Calculated properties

Compound, Symmetry, Case, Theory, Remark, Result
orthorhombic NbRu₂Zn, No. 71, -, GGA-PBEsol, -, mean density of states in a window of roughly ±0.4 eV centred on EF 0.807 states/eV per atom; shear modulus (VRH average) 85.96 GPa; VRH Young's modulus 230.6 GPa; Poisson's ratio (Hill) 0.341; polycrystalline longitudinal elastic wave velocity vl 5.830 km/s; S-wave velocity of the polycrystalline material 2.863 km/s
tetragonal As₅GeSc₈, No. 82, "Lu_Sc (site 2 of 2), 1 in every 16 substituted", TM, -, mean density of states in a window of roughly ±0.4 eV centred on EF 0.855 states/eV per atom
L12 NbRu₃, No. 221, "Gd_Nb, 1 in every 8 substituted", GGA-PBEsol, -, mean density of states in a window of roughly ±0.4 eV centred on EF 1.144 states/eV per atom; spin polarisation in the vicinity of the Fermi level 0.95 %; total magnetization of the cell 6.891 Bohr magnetons; maximum spin magnetic moment on a single atom 6.919 Bohr magnetons
CoO₂Pd delafossite, -, "Nb_Co, 25% Nb-doped", LDA, "doubtful: the average over energy may be far from the value at the Fermi level itself, and can even change the other way", mean density of states in a window of roughly ±0.4 eV centred on EF 0.512 states/eV per atom
1T-NbS₂, -, -, HSE06+D3(BJ), -, mean density of states in a window of roughly ±0.4 eV centred on EF 0.444 states/eV per atom
tetragonal AgHfZn, No. 129, "V_Hf (q = 0), 24-atom simulation cell", optB88-vdW, -, mean density of states in a window of roughly ±0.4 eV centred on EF 0.542 states/eV per atom
trigonal CN₆Ta₅W₂, No. 156, -, LDA, -, mean density of states in a window of roughly ±0.4 eV centred on EF 0.306 states/eV per atom
monoclinic Ag₂Al₇La₂Sr, No. 12, -, SG4, -, mean density of states in a window of roughly ±0.4 eV centred on EF 0.445 states/eV per atom